MACE-MPA-0 (machine-learned potential) gives CuFeHf$_{2}$ (space group P4/mmm) a cell volume per atom of 16.3 Å³/atom. DFT-r2SCAN gives Mg$_{2}$Se$_{5}$SnSr$_{2}$ (space group I4mm) a reciprocal of the direction-averaged inverse hole effective mass of 0.194 m₀. DFT-PBEsol predicts that CoHf$_{3}$Sb$_{2}$Sc$_{3}$ (space group P$\bar{6}$2m) has an elastic stiffness constant C$_{33}$ of 127.8 GPa, an elastic stiffness constant C$_{44}$ of 69.42 GPa, a Poisson's ratio (Voigt–Reuss–Hill average) of 0.285, a v$_{L}$ (polycrystal) of 4.387 km s⁻¹, a transverse elastic wave velocity in the polycrystal of 2.406 km s⁻¹ and a θ$_{D}$ from elastic constants of 291.4 K. rigid-ion Morse (force field) gives tetragonal O$_{4}$TiZn$_{2}$ (-1.5% (001) biaxial strain) an elastic strain energy of 3.402 meV/atom and a ⟨σ$_{∥}$⟩ (tension positive) of -3.442 GPa.